Relaxed structures from a DFT study of the aqueous cleavage of the Ge-O bond of GeF3-OSi(OH)3 (a cluster model of a silicate of Ge) by acid hydrolysis with H3O⁺; 3 further explicit waters

They can include metastable forms and fragments. Learned potentials proposed many of the starting structures.

The reactants' complex (3 F, 1 Ge, 12 H, 8 O and 1 Si atoms, charge +1, singlet), relaxed in B3LYP-D4 in a continuum of water:
25
pbc="F F F"
O 0.637 2.916 -1.841
Si 0.239 1.646 -0.912
O -1.24 1.125 -1.321
O 1.42 0.547 -1.136
O 0.255 2.108 0.68
Ge -0.197 1.75 2.287
F 0.925 0.673 3.055
F -0.244 3.176 3.253
F -1.75 0.997 2.448
O 0.636 -1.801 -2.474
O -2.234 -0.888 0.248
O 1.902 -1.13 0.971
O -0.126 -2.378 -0.117
H -0.017 3.609 -2.016
H -1.665 0.401 -0.8
H 1.701 -0.011 -0.369
H -0.076 -1.672 -3.121
H 0.962 -0.9 -2.256
H -0.964 -1.84 0.075
H -3.086 -1.303 0.034
H -2.334 -0.514 1.141
H 2.731 -1.633 1.034
H 1.774 -0.711 1.84
H 0.629 -1.957 0.408
H 0.119 -2.209 -1.111

The products' complex (3 F, 1 Ge, 12 H, 8 O and 1 Si atoms, charge +1, singlet), relaxed in B3LYP-D4 in a continuum of water:
25
pbc="F F F"
O -2.038 3.363 -0.258
Si -1.142 2.053 0.081
O 0.067 1.793 -1.014
O -2.036 0.701 -0.198
O -0.583 2.179 1.596
Ge 0.604 -2.188 -0.829
F 2.171 -2.802 -0.226
F 0.97 -2.539 -2.544
F -0.254 -3.726 -0.528
O 1.272 0.25 2.219
O 1.452 -0.423 -0.97
O -1.081 -1.387 -1.449
O 0.036 -1.589 0.924
H -1.852 4.207 0.182
H 0.685 2.513 -1.219
H -2.803 0.497 0.36
H 2.161 0.442 1.875
H 0.105 1.535 1.894
H 2.17 -0.369 -1.626
H -1.096 -1.182 -2.401
H 0.891 0.415 -1.048
H -1.461 -0.591 -0.954
H 1.391 0.051 3.162
H 0.582 -0.894 1.442
H -0.211 -2.31 1.53

An intermediate (3 F, 1 Ge, 12 H, 8 O and 1 Si atoms, charge +1, singlet), relaxed in B3LYP-D4 in a continuum of water:
25
pbc="F F F"
O -1.957 0.43 1.244
Si -0.84 -0.741 1.54
O -0.587 -0.92 3.139
O -1.291 -2.217 0.968
O 0.444 -0.322 0.677
Ge 1.535 -0.827 -0.673
F 2.403 0.791 -0.664
F 2.757 -1.589 0.391
F 2.405 -1.317 -2.169
O -1.161 1.933 -0.839
O 0.173 -0.092 -1.944
O 1.046 2.887 -0.125
O 0.597 -2.593 -0.826
H -2.779 0.48 1.755
H -0.474 -0.14 3.703
H -1.891 -2.809 1.448
H -1.801 2.492 -1.308
H -1.63 1.5 -0.079
H 1.061 3.088 0.829
H -0.361 0.695 -1.624
H 1.647 2.093 -0.285
H 0.08 2.571 -0.386
H 0.515 0.114 -2.831
H 0.305 -2.833 -1.723
H -0.194 -2.671 -0.219

An intermediate (3 F, 1 Ge, 12 H, 8 O and 1 Si atoms, charge +1, singlet), relaxed in B3LYP-D4 in a continuum of water:
25
pbc="F F F"
O -3.117 -0.72 1.152
Si -1.561 -0.37 0.84
O -0.999 -1.079 -0.542
O -0.686 -1.057 2.05
O -1.362 1.218 0.667
Ge -0.144 2.412 0.156
F -1.406 3.635 -0.284
F 0.465 3.519 1.395
F 1.255 1.291 0.591
O 2.508 -0.913 -0.152
O 0.462 2.353 -1.552
O 1.549 -2.338 1.595
O 0.389 -0.011 -2.446
H -3.821 -0.27 0.66
H -1.058 -2.043 -0.644
H -0.929 -0.923 2.98
H 2.061 -0.048 0.012
H 1.993 -1.746 0.779
H 2.227 -1.188 -1.041
H -0.043 2.96 -2.121
H 0.452 0.991 -2.158
H 1.359 -3.237 1.272
H 0.668 -1.902 1.824
H -0.086 -0.062 -3.297
H -0.176 -0.473 -1.735

An intermediate (3 F, 1 Ge, 12 H, 8 O and 1 Si atoms, charge +1, singlet), relaxed in B3LYP-D4 in a continuum of water:
25
pbc="F F F"
O -3.321 -0.318 1.233
Si -1.776 -0.386 0.731
O -1.547 -1.361 -0.567
O -0.893 -1.011 1.959
O -1.255 1.062 0.233
Ge 0.006 2.272 0.332
F -0.359 3.948 -0.024
F -0.119 2.539 2.095
F 1.724 1.844 0.497
O 2.372 -0.65 -0.418
O 0.223 2.051 -1.626
O 1.586 -2.085 1.458
O 0.467 -0.493 -2.167
H -3.988 0.134 0.693
H -1.823 -2.29 -0.539
H -1.002 -0.678 2.863
H 2.346 0.268 -0.063
H 2.037 -1.29 0.366
H 1.676 -0.669 -1.16
H 0.327 1.088 -1.928
H 0.926 2.576 -2.05
H 1.486 -3.017 1.205
H 0.68 -1.77 1.697
H 0.543 -0.831 -3.074
H -0.315 -0.931 -1.746

An intermediate (3 F, 1 Ge, 12 H, 8 O and 1 Si atoms, charge +1, singlet), relaxed in B3LYP-D4 in a continuum of water:
25
pbc="F F F"
O 1.73 0.998 -1.75
Si 0.255 1.325 -1.13
O 0.032 2.881 -0.747
O -1.01 0.84 -2.028
O 0.247 0.387 0.244
Ge 0.845 -1.47 0.484
F 1.31 -1.016 2.149
F 1.372 -3.159 0.721
F 0.486 -1.727 -1.253
O -2.683 -0.923 -0.582
O -0.737 1.389 2.263
O 2.651 -0.929 -0.136
O -0.967 -1.847 1.003
H 1.98 1.215 -2.662
H 0.744 3.4 -0.341
H -1.385 1.4 -2.724
H -3.364 -0.402 -0.126
H -2.207 -0.286 -1.161
H -0.19 0.815 1.144
H -1.697 1.238 2.289
H -0.384 0.956 3.059
H 3.246 -0.612 0.569
H 2.59 -0.209 -0.822
H -1.15 -2.787 1.18
H -1.713 -1.474 0.357
